Li3AlP2 in Cmce by DD-r²SCANH → Eg^dir − Eg (DD-r2SCANH) 0.00 eV